Computed values

Formula, Symmetry, Functional, Thermal expansion coefficient along the c axis at room temperature calculated with r2SCAN [10⁻⁶/K]
As1 Pd1 Sc1, P6̄2m, "r2SCAN, quasi-harmonic to first order", 7.8
SrPt3Al2, P6/mmm, "r2SCAN, quasi-harmonic to first order", 7.0